Relaxed structures from a DFT study of a free-standing (-111) film of 5 cation layers cut from monoclinic (P21/c) HfO2; with 3 H2O taken up on each face per 44 Å² cell

They can include metastable forms, forms that only their symmetry keeps from distorting, and reference structures, such as a clean host or a free molecule. Many lattices were held, and may come from another functional. Learned potentials proposed many of the starting structures, and made any amorphous part.

A film (12 H, 20 Hf and 46 O atoms), relaxed in r2SCAN+rVV10:
78
Lattice="6.6928 0 0 3.2212 6.5086 0 0 0 32" pbc="T T F"
H 5.863 0.762 7.002
H 4.902 4.346 7.157
O 4.175 4.963 7.323
H 2.889 0.85 7.356
H 4.641 5.91 7.398
O 5.021 0.672 7.466
H 8.229 6.228 7.726
O 2.04 0.652 7.769
H 8.249 3.695 7.828
O 8.335 4.431 8.444
O 5.575 3.462 9.002
O 0.105 0.057 9.385
Hf 3.631 4.432 9.447
O 3.348 2.391 9.49
Hf 5.333 1.5 9.717
Hf 2.031 0.837 9.865
O 7.19 6.44 9.89
Hf 7.009 4.418 10.169
O 7.322 2.288 10.474
O 5.102 5.304 10.688
O 2.289 4.51 11.005
O 5.123 1.854 11.688
O 2.34 1.088 12.061
O 6.82 4.189 12.293
Hf 7.07 1.995 12.587
O 3.395 6.481 12.737
Hf 5.327 5.601 12.858
Hf 8.802 4.917 13.002
O 4.039 4.03 13.137
Hf 3.835 2.005 13.281
O 7.304 6.334 13.586
O 1.87 2.915 13.796
O 5.771 2.123 14.167
O 5.133 6.008 14.841
O 9.041 5.2 15.206
O 3.605 1.787 15.418
Hf 7.075 6.109 15.723
O 6.87 4.083 15.853
Hf 2.113 3.199 15.99
Hf 5.577 2.527 16.159
O 0.821 1.641 16.296
Hf 3.839 6.122 16.421
O 4.083 3.937 16.729
O 5.343 0.525 16.94
O 5.78 6.221 17.303
O 1.917 3.608 17.98
O 5.82 2.814 18.353
O 3.609 5.901 18.56
Hf 3.849 3.721 18.873
O 3.65 1.694 18.996
Hf 5.582 0.809 19.137
Hf 2.362 0.127 19.284
O 7.517 5.755 19.413
Hf 7.318 3.733 19.563
O 0.867 1.539 19.852
O 5.352 4.639 20.09
O 2.564 3.86 20.464
O 5.389 1.219 21.136
O 2.602 0.416 21.451
O 7.053 3.458 21.679
Hf 0.676 1.309 21.968
O 3.709 5.796 22.179
Hf 5.636 4.906 22.261
Hf 2.338 4.234 22.458
Hf 4.065 1.307 22.694
O 4.347 3.345 22.659
O 7.55 5.658 22.857
O 2.118 2.252 23.115
O 6.041 1.308 23.671
H 6.165 1.952 24.372
O 5.365 5.256 24.405
O 2.793 4.833 24.619
H 9.128 5.737 24.621
H 3.793 4.966 24.65
H 2.965 0.048 24.78
O 3.51 0.906 24.869
H 5.896 4.66 24.944
H 2.839 1.593 24.998
